Compound, Space group, Theory, Result
YCrO4, #98, r2SCAN+U, field gradient Vzz (Y) 2.57 ×10²¹ V/m²; field gradient's asymmetry (Y) 0.62; field gradient Vzz (Cr) 10.6 ×10²¹ V/m²; field gradient's asymmetry (Cr) 0.30; quadrupole coupling size (Cr) 38.6 MHz; highest NQR line (Cr) 19.6 MHz
Sr2PdAg2, C2/m, DFT (r2SCAN), field gradient Vzz (Pd) 4.45 ×10²¹ V/m²; field gradient's asymmetry (Pd) 0.80; quadrupole coupling size (Pd) 71.0 MHz; highest NQR line (Pd) 19.4 MHz
Ni2S, #36, DFT (r2SCAN), field gradient Vzz (S) -2.24 ×10²¹ V/m²; field gradient's asymmetry (S) 0.24; quadrupole coupling size (S) 3.75 MHz; highest NQR line (S) 1.89 MHz
PdAg, #12, DFT (r2SCAN), field gradient Vzz (Pd) 0.69 ×10²¹ V/m²; field gradient's asymmetry (Pd) 0.75; quadrupole coupling size (Pd) 11.0 MHz; highest NQR line (Pd) 3.04 MHz; field gradient Vzz (Ag) -1.66 ×10²¹ V/m²; field gradient's asymmetry (Ag) 0.01